otherwise H-saturated Ge(001)(2×1), reaction SiH2* → Si* + H2(g) (elimination from an adsorbed fragment; the group's H leaves with one of its own H atoms) bridging the two atoms of one dimer (Ge and Ge), 2.56 nm² slab cell
functional: RPBE//r²SCAN+rVV10
remark: not checked against measurements
reaction energy (to the separated products): 1.10 eV
reaction energy (to the adsorbed products, before desorption): 1.12 eV
desorption energy of the gaseous product: -0.02 eV

AlH(CH₃)₂F(a) → AlH(CH₃)F(a) + CH₃(a) at the Al-terminated RuAl(100) surface
functional: optB88-vdW//rev-vdW-DF2
remark: the same calculation in rev-vdW-DF2 missed its lab check; an earlier saddle may be higher
activation barrier from the adsorbed reactant: 0.56 eV

Ru2Si (space group Pnma)
functional: RPBE
remark: not checked against measurements
squared Drude plasma energy (along a): 7.92 eV²
squared Drude plasma energy (along b): 17.3 eV²
squared Drude plasma energy (along c): 9.93 eV²

oxygen vacancy in amorphous In–Ga–Zn–O (In:Ga:Zn = 2:1:1), independent structural model 4 with 171 atoms
functional: r²SCAN + transition-state theory
remark: a learned potential made the glass; not checked against measurements; corrected for the glass's own relaxation
log10 of the defect's diffusivity in cm²/s (charge +2, at 100 °C): -17.0
log10 of the defect's diffusivity in cm²/s (charge +2, at 200 °C): -13.8
log10 of the defect's diffusivity in cm²/s (charge +2, at 300 °C): -11.8
log10 of the defect's diffusivity in cm²/s (charge +2, at 400 °C): -10.3